1. hexagonal Hf6Sb2As(10-10) slab (P-62m), slab thickness = 6.5 Å: DFT (PBEsol) DOS near EF (about ±0.2 eV) 0.934 states/eV per atom
2. tetragonal Eu4Zn7CuGa8 (I-42m): DFT (PBEsol) (remark: not the ground state; doubtful) DOS near EF (about ±0.4 eV) 1.559 states/eV per atom
3. monoclinic gallium orthoniobate(001) slab (P2/c), slab thickness = 9.9 Å: hybrid DFT (HSE06) electron affinity χ 3.75 eV
4. tetragonal Y5PdAl4(110) slab (P4/mmm), slab thickness = 10.0 Å: r2SCAN+SOC DOS near EF (about ±0.2 eV) 0.599 states/eV per atom
5. L12 Fe3Ge(111) slab, slab thickness = 8.3 Å: r2SCAN+rVV10 net magnetic moment μ 1.88 μB/atom
6. tetragonal Pd6ZnSi(100) slab (I4/mmm), slab thickness = 4.0 Å: r2SCAN+rVV10 (remark: doubtful: it includes the strain energy of another functional's geometry) surface energy γ 1.65 J m⁻²
7. alpha-TiPt: hybrid DFT (HSE06) DOS near EF (about ±0.2 eV) 0.657 states/eV per atom, avg. Fermi velocity vF 4.507 10⁵ m/s
8. monoclinic HfZr2MoC4 (C2/m): DFT (PBEsol) atomic volume 11.8 A^3/atom
9. SrMg2Rh (R3m), Cd substituting for Mg (site 1 of 2), 1 in 16: optPBE-vdW DOS near EF (about ±0.4 eV) 0.498 states/eV per atom
10. monoclinic Ga2Si2O7(110) slab (C2/m), slab thickness = 14.5 Å: DFT (PBEsol) IP 7.85 eV
11. Nb4Co5NiAl2 (Amm2): DFT (PBEsol) formation enthalpy -0.34 eV/atom
12. Hf2CrIn (P4/mmm), Cd substituting for In, 1 in 8: DFT (r2SCAN) DOS near EF (about ±0.4 eV) 0.671 states/eV per atom